Pt3Te2Se2S2 [#1] by DFT-r2SCAN (remark: doubtful: it includes the strain energy of another functional's geometry) → energy of mixing ΔE_mix (reference states: Pt3Se4S2 and Pt3Te4S2, both in space group R3) 8.613 meV atom⁻¹